Simulation summary

According to r²SCAN+D3(BJ), CsCu3S2 (space group P-3m1) (ε_[1-100] = -1.5%, uniaxial) has a calculated direct band gap of 1.997 eV.